| Formula | Case | Functional | Remark | Axial ⁹¹Zr hyperfine coupling b (A∥ = a + 2b) [MHz] |
|---|---|---|---|---|
| baddeleyite (zirconia) | Sr$_\text{Zr}$–Ta$_\text{Zr}$ complex, charge 0, spin 1/2, about C1 symmetry, nucleus: Zr with 7 O at 2.03 to 2.47 Å, 2.04 Å from the atom with the most spin | r2SCAN on HSE06 geometries | this charge is never the stable one; the isotropic part lacks core polarization; in a test radical the isotropic part was over 25% off the all-electron value | 0.70 |